Simulation summary

r²SCAN+U predicts that triclinic Cu2Mg3O2(AsO4)2 [P-1, no. 2] has a mass per unit volume of 4.09 g/cm³.
r²SCAN+rVV10 gives Dy6FeTe2 [P-62m] (remark: 4f moments left out) a net magnetic moment μ of 0.10 μB per atom.
r²SCAN+U predicts that the (110) face of johannsenite (CaMnSi2O6) has a surface energy σ of 0.85 J/m^2.
HSE06 predicts that orthorhombic BaPbHf2O6 [Imm2, no. 44] has a ΔHf of -3.01 eV/atom.
HSE06 gives orthorhombic ScSI [Pmmn, no. 59] a calculated Eg^dir of 2.75 eV.
r²SCAN+U predicts that orthorhombic MgMn2Ga2O8 [Imm2, no. 44] has a site magnetic moment (max.) of 2.64 μB, a μ0M of 0.00 T and a lowest energy among non-FM spin configurations, referenced to FM of -3 meV per magnetic atom.
strained cells' stresses (r²SCAN+rVV10) predicts that orthorhombic SrGeSe2 [Pmc21, no. 26] has an input longitudinal modulus for the AMSET calculation of 80 GPa.
r²SCAN+rVV10 gives tetragonal La5InTe4 [I4/m, no. 87] a ΔHf of -1.61 eV/atom.